DFT results

Q: What does DFT-HSE06 give for the (110) ordered CaSnAs0.5P0.5 surface in #99 (8.9 Å thick layer)?
A: The calculated energy band gap is 0.0 eV.

Task: estimate the rVV10 result for Ag4BC23F20 in #44.
Answer: max. atomic spin moment ms 0.116 Bohr magnetons

Task: estimate the PET-OMat-S (machine-learned potential) result for C12Hf3Si6WZr2 in #157.
Answer: modulus of rigidity (Hill average) 61.10 GPa, Young's modulus (Voigt–Reuss–Hill average) 163.4 GPa, maximum zone-centre phonon frequency ω_max of the modelled cell 808.3 cm⁻¹, ΔH_mix relative to HfZrSi2C4 (P3m1) and HfWSi2C4 (P3m1) -21.27 meV atom⁻¹, Poisson's ratio (Hill) 0.337 and longitudinal sound velocity vl (polycrystalline) 6.218 km s⁻¹

Q: What does DFT-HSE06 give for a (100) slab of Sc7Y3 (~8 Å thick ({110} of the parent cubic lattice))?
A: The electronic density of states near the Fermi level (within about 0.2 eV) is 1.398 states/eV per atom.

Task: estimate the DFT-HSE06 result for FeGa3Sc4 in #123.
Answer: calculated energy band gap 0.0 eV

Task: estimate the DFT-r2SCAN result for Hf2TiN3 in P21/m.
Answer: V/N 11 Å³ per atom

Task: estimate the optB88-vdW result for Ge2Ir2La in #129.
Answer: electronic density of states near the Fermi level (within about 0.2 eV) 0.575 states/eV per atom

Task: estimate the MACE-MPA-0 (machine-learned potential) result for a neutral vacant In site (Va_In) (6-fold site) in In2Pd3S2 in #166 (relative to the pure elements, supercell of 28 atoms).
Answer: formation energy 1.5 eV

Task: estimate the DFT-r2SCAN result for InMg2Nb in #123.
Answer: unit cell dimension a 4.233 Å and lattice parameter c 4.373 Å

Q: What does DFT-HSE06 give for a neutral vacant Ga site (Va_Ga) (6-fold site) in AlGa8Pd6 in #148 (relative to the pure elements, supercell of 30 atoms) (remark: doubtful: it includes the strain energy of another functional's geometry)?
A: The formation energy is 1.4 eV.

Q: What does DFT (LDA) give for the (110) super-Cmcm InSb surface (13.0 Å thick layer) (remark: doubtful)?
A: The electronic density of states near the Fermi level (within about 0.2 eV) is 0.501 states/eV per atom.

Task: estimate the GW (G0W0 from r2SCAN) result for P at the O position (P_O) in anatase (O2Ti) (1 out of 20).
Answer: calculated largest energy gap near the Fermi level 1.900 eV and calculated energy gap between occupied and unoccupied states 1.900 eV
In experiments on undoped O2Ti (anatase, I41/amd), the band gap is 3.2 eV (bulk).

Task: estimate the DFT-r2SCAN result for the (100) Cu2MgZn4 surface in #139 (9.5 Å thick layer) (remark: doubtful).
Answer: E_vac − EF 4.1 eV

Q: What does DFT-PBEsol give for a neutral vacant Ga site (Va_Ga) (next to 8 Ga and 4 Mg) in ordered Mg0.5Zn0.5Ga3 in #123 (simulation box of 32 atoms)?
A: The electronic density of states near the Fermi level (within about 0.4 eV) is 0.378 states/eV per atom.

Q: What does PBEsol+DMFT give for Ru at the Cu position (Ru_Cu) (site 2 of 3) in C3Cu2S3 in #2 (dopant: Ru, 12.5%)?
A: The maximum dynamically screened moment of a d shell in the paramagnetic state is 0.725 Bohr magnetons and the largest instantaneous d-electron local moment is 1.545 Bohr magnetons.

Task: estimate the r2SCAN+rVV10 result for the (010) surface of Bi2InS4Cl in C2/m (3.9 Å film).
Answer: ionization potential 6.7 eV

Q: What does DFT-HSE06 give for a neutral vacant Te site (Va_Te) (next to 1 Cd, 1 Hg and 2 Zn) in ordered Cd0.25Hg0.25Zn0.5Te in #38 (simulation box of 32 atoms)?
A: The calculated largest energy gap near the Fermi level is 1.669 eV and the calculated energy gap between occupied and unoccupied states is 1.669 eV.

Q: What does DFT-HSE06 give for CoFeHf8Zn2 in #139?
A: The E_f is -0.2 eV per atom.

Q: What does r2SCAN+SOC give for the (110) F6GeSr surface in #225 (11.9 Å thick layer)?
A: The ionization potential is 8.5 eV.

Task: estimate the GAM result for O at the C position (O_C) (5-fold site) in Al2C5Hf2Ti2 in #166 (1 out of 15).
Answer: electronic density of states near the Fermi level (within about 0.4 eV) 0.329 states/eV per atom

Q: What does PET-OMat-S (machine-learned potential) give for a neutral Mg-on-Ga antisite in MgAu8Ga2 in P-1 (33-atom cell, from the pure elements)?
A: The formation energy is -1.1 eV.

Q: What does DFT-PBEsol give for NiP2Si in #156?
A: The elastic tensor component C13 is 75.20 GPa, the elastic tensor component C33 is 267.2 GPa, the elastic tensor component C44 is 39.90 GPa, the Poisson's ratio (Hill) is 0.318, the longitudinal sound velocity vl (polycrystalline) is 6.887 km s⁻¹ and the polycrystalline transverse sound velocity is 3.558 km s⁻¹.

Task: estimate the DFT-r2SCAN result for the (110) Co2MgZr surface in #225 (4.3 Å thick layer).
Answer: E_vac − EF 3.8 eV

Q: What does DFT-PBEsol give for a neutral K interstitial in RbKSn2Bi2 in P3m1 (24-atom cell)?
A: The calculated energy gap between occupied and unoccupied states is 0.000 eV.